DFT results

DFT-r2SCAN gives cubic MgRh2Sb (Fm-3m, #225) a permittivity at 633 nm (ε1) of 4.0 and a permittivity at 633 nm (ε2) of 12.
DFT-r2SCAN gives rhombohedral Fe4CoGa2 (R-3m, #166) a resistivity times mean free path along worst axis of 11.5 ×10⁻¹⁶ Ω m² and a spin polarisation of current of 74 %.
r²SCAN+rVV10 gives monoclinic BiHgSbS4 (C2/m, #12) a mean electron effective mass of 0.33 m_e.
DFT-r2SCAN predicts that tetragonal Y4RhAu3 (P4/mmm, #123) has a mean Bader charge (Y) of 1.70 e, a mean Bader charge (Rh) of -1.75 e and a mean Bader charge (Au) of -1.69 e.